First-principles data

* alpha-NaVO3, ε_biax = +0.5% in the (100) plane: DFT (PBEsol) longest distance from O to its first shell of neighbours 1.802 Å, strain normal to the (100) plane -0.493 %